DFT results

transition-state theory on rev-vdW-DF2//r²SCAN+rVV10 (no better than guessing on published processes) predicts that the initial uptake of tetrakis(dimethylamido)hafnium after the inhibitor butylphosphonic acid (100 Pa; a full layer wherever it stays) on Cu with native oxide, represented by Cu2O(100) bearing 5.6 bridging OH/nm², compared to a-HfO2 bearing 6.7 OH/nm² (precursor pressure at the surface 10 Pa) (remark: this method missed its lab check on sticking probabilities; first steps on ideal surfaces, not a film's selectivity; one patch of a glass that a learned potential made; this approach missed its lab check on selectivity; uptake on HfO2 is rough; uptake on oxidised Cu may be too low) has a log10(rate on oxidised Cu / rate on HfO2) at 150 °C of -62.7, a log10(rate on oxidised Cu / rate on HfO2) at 250 °C of -50.3 and a log10(rate on oxidised Cu / rate on HfO2) at 350 °C of -41.8.